Calculated properties

compound  space group  case  method  remark  result
reaction CH* → C* + H* on Co/Si-terminated CoSi(100) precovered with 15.4 Si per nm²  -  surface cell area 1.17 nm²  RPBE//rev-vdW-DF2  the surface itself rearranges; the layer rearranges into a higher form than its reference, and a lower one may exist  ETS − E(separately adsorbed products) 1.35 eV
polar orthorhombic (Pca21) HfO2 with Ca on 6.25% of the cation sites and Nb on 12.5% of the cation sites  -  cell relaxed to zero stress, single Hf26Nb4Ca2O64 SQS, all units switched together through Pbcm, oxygen penetrating the cation planes  HSE06 on r2SCAN+rVV10 geometries  -  calculated energy band gap (at the transition state) 4.23 eV
Co(0001) (clean surface)  -  ordered monolayer of the sulfonic acid C10H5F17O3S (R-SO3H → RSO3* + ½ H2, R = 1H,1H,2H,2H-perfluorodecyl), 2-molecule cell, 3.81 molecules/nm²  rev-vdW-DF2  this kind of calculation missed its lab check; such tilts were far too large  avg. tail tilt vs. surface normal 28.5 °
ordered Sc0.125Al0.875N  Cm, No. 8  Cd-for-Sc substitution (Cd_{Sc}), alloy with an ordered atomic arrangement  DD-RSH-CAM  this method missed its lab check  (0/-1) charge transition level above the VBM 1.72 eV; (0/-1) charge transition level below the CBM 4.28 eV
Ga1 N1  -  Al-for-Ga substitution adjacent to a Li-for-Ga substitution (Al_{Ga}–Li_{Ga}), μ_tot(q = 0) = 2 μB, μ_tot(q = -1) = 1 μB  r2SCAN  such values missed their lab check  effective phonon energy at charge 0, 0/-1 configuration coordinate 25 meV; lattice relaxation energy in charge state -1, starting from the relaxed structure of charge state 0 0.27 eV; Huang–Rhys factor on the q = -1 potential energy surface, starting from the q = 0 structure 4.6; effective phonon energy at charge -1, 0/-1 configuration coordinate 40 meV; full width at half maximum of the emission band at 0 K for electron capture at charge 0 0.30 eV
diffusion of indium in bulk iridium  -  -  PBEsol  the same calculation in r2SCAN missed its lab check  Em(In_Ir–V_Ir) 2.76 eV
Be1 Te1  F-43m, No. 216  (1 0 0) slab, relaxed 1×1 slab with Be and Te terminations, thickness 19.8 Å, interlayer spacing at the cut 1.42 Å, Be-terminated face, Be at a depth of 1.48 Å from the outermost atom  r2SCAN  the clean faces are a reconstruction, which may need heat to form; may depend on the slab's thickness  out-of-plane displacement Δz from the bulk site (positive outward) 0.15 Å; in-plane shift Δr∥ from the bulk lattice site 0.16 Å; Bader charge 1.44 e; d_min(Be-Be) 2.327 Å
rutile TiO2  -  Tc-for-Ti substitution (Tc_{Ti}), charge +2, spin 1/2, about C2 symmetry, nucleus: O with 3 Ti at 1.93 to 1.97 Å, 5.45 Å from the atom with the most spin, mean of 4 alike  PBEsol on HSE06 geometries  -  Fermi contact hyperfine coupling a_iso of ¹⁷O -2.53 MHz; ¹⁷O anisotropic HFCC A_aniso (A∥ = A_iso + 2A_aniso) -0.08 MHz; CQ(¹⁷O) 1.03 MHz; spin-up minus spin-down electron count in the atom's Voronoi cell 0.001 electrons
ordered Hf0.5Zr0.5O2  Pc, No. 7  W-for-Hf substitution (W_{Hf}), polar orthorhombic phase, Hf and Zr in alternate (001) planes, charge -2, spin 1, about C1 symmetry, nucleus: W with 6 O at 2.07 to 2.28 Å and 1 Zr at 2.87 Å, part of the defect and with the most spin  DD-PBE0 on HSE06 geometries  transition-metal guests' couplings missed their lab check; this charge is never the stable one; the orbital term is left out, and may be large; the isotropic part lacks core polarization  axial hyperfine parameter b for ¹⁸³W (with A∥ = a + 2b) 6.70 MHz
pristine β-Ga2O3(010)  -  surface O atom (bonded to Ga, and to C of the adsorbate; 0.4 Å above the adsorbate-free surface's top heavy atom) beside intact adsorbed hexafluoroacetylacetone (enol), coverage = 0.73/nm2  r2SCAN on r2SCAN+rVV10 geometries  the surface is metastable, as it has a lower form; at best metastable, as a reacted form is lower; a bond of the surface opens  O Bader charge (ground state) -1.22 e; QTAIM charge of O in the presence of the core hole, including the hole's charge -0.73 e
CuAu-I Ga0.5Al0.5As  -  Ir-for-Ga substitution (Ir_{Ga}), alloy with an ordered atomic arrangement  r2SCAN with HSE06 band edges  spin-orbit coupling matters here, and is left out; less sure for a partly filled d or f shell; a charge may not be stable  (+2/+1) charge transition level above the VBM 0.28 eV; (+2/+1) charge transition level below the CBM 1.57 eV
β-Si3N4  P63/m, No. 176  Hf-for-Si substitution adjacent to a N vacancy defect (Hf_{Si}–Vac_{N}), on N bonded to 3 Si at 1.73 Å on average, magnetization 0 μB per cell at charge -1 and 1 μB per cell at charge -2, not the lowest-energy form at charge -2  HSE06  such barriers missed their lab check, and real ones can be far lower  classical electron-capture energy barrier from the crossing of the configuration-coordinate curves, initial charge -1 0.01 eV; Marcus barrier for electron capture in charge state -1 0.01 eV